DFT results

the aqueous oxidation of the Si-H bond of Si(CH3)3-H (a cluster model of hydrogen-rich SiC or SiCO) by HO2⁻ (3 further explicit waters, etchant at 1 mol/L, a second alternative to the lowest path found, multistep oxidation) was studied in LC-ωPBE-D3(BJ)/SMD//B3LYP-D4 (remark: this method missed its lab check), where its ΔG‡ at 25 °C (maximum rise in G from the reactants or any prior minimum) equals 137.6 kJ mol⁻¹.
Within LC-ωPBE-D3(BJ)/SMD//B3LYP-D4, the cleavage of the Ge–O bond by H3PO4 in water for the Ge(OH)3-OGe(OH)3 cluster model of GeO2 (3 additional explicit waters, etchant concentration 1 mol/L, associative mechanism, alternative to the lowest-energy path located) (remark: this method missed its lab check) is found to have a ΔG‡ at 25 °C (maximum rise in G from the reactants or any prior minimum) of 41.6 kJ mol⁻¹.